Task: estimate the AM05 result for NbTaLa2O8 (space group P2) (applied [100]–[010] shear of +0.75%).
Answer: computed smallest direct gap 3.707 eV

Q: What does HSE06+BSE give for MgCdZn4S6 (space group Cm)?
A: The refractive index at 589 nm with excitons is 2.532.